{"formula": "Fe2CoPt", "sg": "P4/mmm", "xc": "r2SCAN meta-GGA", "formation enthalpy [eV atom⁻¹]": -0.22}